When CaNiAl4Si2 (P-3m1) is calculated with r²SCAN, the density is 2.90 g/cm^3, the cohesive energy per atom is 4.18 eV/atom and the DOS(EF) is 0.303 per eV per atom.
We ran DFT-LDA on tetragonal AgLi2Na (P4/mmm) and found that its density is 3.14 g/cm^3 and its DOS(EF) is 0.34 per eV per atom.
When spinel Rh2CuS4 (Fd-3m) is calculated with r²SCAN, the density is 5.61 g/cm^3, the decomposition energy (negative if stable) is -46 meV/atom, the cohesive energy per atom is 4.38 eV/atom and the DOS(EF) is 0.75 per eV per atom. Experiment gives Rh2CuS4 (Fd-3m) a density of 5.48 g/cm³ (cuprorhodisite).
We ran r²SCAN on hexagonal MgS (P63/mmc) and found that its density is 2.22 g/cm^3, its decomposition energy (negative if stable) is 48 meV/atom and its cohesive energy per atom is 3.96 eV/atom. When MgS (Fm-3m) is measured, the cohesive energy is 739 kJ/mol (heats of formation). When MgS (cubic, Fm-3m) is measured, the density is 2.68 g/cm³ (theoretical density).